Calculated properties

| Formula | System | Method | Remark | Result |
|---|---|---|---|---|
| a-InGaZnO (In:Ga:Zn = 1:2:1) | O atom (neighbours Ga at 1.85 Å (which has 4 O), In at 2.10 Å (6 O), In at 2.11 Å (6 O)), quenched structure 6, no defects, broadening of 1 eV, energy axis shifted so the ZnO peak matches experiment | r2SCAN with half a core hole | not checked against measurements; a learned potential made the glass | cross section at the 1st of 3 maxima in the O K-edge NEXAFS spectrum 1.00 Mb; O K-edge absorption cross section at the 2nd of 3 peaks 1.01 Mb; O K-edge NEXAFS cross section at the 3rd of 3 maxima 0.84 Mb |
| a-InGaO (In:Ga = 1:2) | O atom (neighbours Ga at 1.96 Å (which has 5 O), Ga at 2.02 Å (5 O), In at 2.14 Å (5 O), Ga at 2.24 Å (6 O)), quenched structure 1, no defects, broadening of 1 eV, energy axis shifted so the ZnO peak matches experiment | r2SCAN with a full core hole | not checked against measurements; a learned potential made the glass | cross section at the 1st of 3 maxima in the O K-edge NEXAFS spectrum 1.38 Mb; O K-edge absorption cross section at the 2nd of 3 peaks 0.69 Mb; O K-edge NEXAFS cross section at the 3rd of 3 maxima 0.41 Mb |
| a-InGaO (In:Ga = 3:1) | O atom (neighbours In at 2.13 Å (which has 6 O), In at 2.14 Å (6 O), In at 2.14 Å (6 O), In at 2.30 Å (6 O)), quenched structure 5, no defects, broadening of 1 eV, energy axis shifted so the ZnO peak matches experiment | LAK with a full core hole on r2SCAN geometries | not checked against measurements; a learned potential made the glass | cross section at the 1st of 2 maxima in the O K-edge NEXAFS spectrum 1.15 Mb; O K-edge absorption cross section at the 2nd of 2 peaks 0.85 Mb |
| amorphous In-Zn oxide (In:Zn = 2:1) | O atom (neighbours In at 2.10 Å (which has 3 O), In at 2.10 Å (5 O), In at 2.24 Å (6 O); 2.3 Å from the defect) at an O vacancy (charge 0; the missing O was bonded to 4 In; nearest metals In at 1.4 Å, In at 2.0 Å, In at 2.4 Å, In at 2.8 Å and Zn at 3.7 Å), 1 eV broadening, energy scale calibrated to ZnO's measured peak | r2SCAN with a full core hole | not checked against measurements; a learned potential made the glass | cross section at the 1st of 4 maxima in the O K-edge NEXAFS spectrum 0.76 Mb; O K-edge absorption cross section at the 2nd of 4 peaks 0.82 Mb; O K-edge NEXAFS cross section at the 3rd of 4 maxima 0.70 Mb; O K-edge XAS peak cross-section (peak 4 of 4) 0.44 Mb |
| amorphous In-Ga oxide (In:Ga = 1:5) | O atom (neighbours Ga at 1.86 Å (which has 4 O), Ga at 1.91 Å (5 O), In at 2.14 Å (6 O); 3.73 Å from the defect) at an O vacancy (charge +2; the missing O was bonded to 1 In and 2 Ga; nearest metals Ga at 2.5 Å, In at 2.7 Å, In at 3.4 Å, Ga at 3.6 Å and Ga at 3.7 Å), 1 eV broadening, energy scale calibrated to ZnO's measured peak | r2SCAN with a full core hole | not checked against measurements; a learned potential made the glass; includes a lasting rearrangement of the glass | cross section at the 1st of 3 maxima in the O K-edge NEXAFS spectrum 0.99 Mb; O K-edge absorption cross section at the 2nd of 3 peaks 0.84 Mb; O K-edge NEXAFS cross section at the 3rd of 3 maxima 0.89 Mb |
| a-InGaO (In:Ga = 2:1) | O atom (neighbours In at 2.07 Å (which has 5 O), In at 2.08 Å (5 O), In at 2.24 Å (6 O)), quenched structure 5, no defects, broadening of 1 eV, energy axis shifted so the ZnO peak matches experiment | LAK with a full core hole on r2SCAN geometries | not checked against measurements; a learned potential made the glass | cross section at the 1st of 3 maxima in the O K-edge NEXAFS spectrum 0.76 Mb; O K-edge absorption cross section at the 2nd of 3 peaks 0.92 Mb; O K-edge NEXAFS cross section at the 3rd of 3 maxima 0.47 Mb |
| amorphous InGaZnO4 of low density (5.24 g/cm³) | O atom (neighbours Ga at 1.80 Å (which has 4 O), Zn at 1.92 Å (4 O), Zn at 1.92 Å (4 O)), defect-free, quenched sample 8, 1 eV broadening, energy scale calibrated to ZnO's measured peak | r2SCAN with a full core hole | not checked against measurements; a learned potential made the glass | cross section at the 1st of 4 maxima in the O K-edge NEXAFS spectrum 0.79 Mb; O K-edge absorption cross section at the 2nd of 4 peaks 0.97 Mb; O K-edge NEXAFS cross section at the 3rd of 4 maxima 0.75 Mb; O K-edge XAS peak cross-section (peak 4 of 4) 0.54 Mb |
| a-InZnO (In:Zn = 1:5) | O atom (of a hydroxyl; neighbours Zn at 1.94 Å (which has 4 O), Zn at 1.97 Å (4 O), Zn at 2.40 Å (4 O); H at 1.014 Å; 1.01 Å from the defect) at interstitial H (charge +1; as a hydroxyl; nearest metals Zn at 2.3 Å, Zn at 2.4 Å, Zn at 2.5 Å, Zn at 2.6 Å and Zn at 3.1 Å), broadened by 1 eV, energy scale aligned to the experimental peak of ZnO | r2SCAN with half a core hole | not checked against measurements; a learned potential made the glass | cross section at the 1st of 2 maxima in the O K-edge NEXAFS spectrum 0.84 Mb; O K-edge absorption cross section at the 2nd of 2 peaks 1.25 Mb |